Calculated properties

Q: What does PBEsol give for a neutral vacant antimony site in GdSb (gadolinium monoantimonide) (Fm-3m) (cell size N_atoms = 32)?
A: The density of states within about 0.4 eV of the Fermi level is 0.594 states/eV per atom, the spin polarisation near the Fermi level is -60.66 % and the largest spin moment on one atom is 6.957 μB.

Task: estimate the r2SCAN result for a neutral Ni-on-Rh antisite in RhNiAl2 (P4/mmm) (32-atom cell).
Answer: density of states within about 0.4 eV of the Fermi level 0.419 states/eV per atom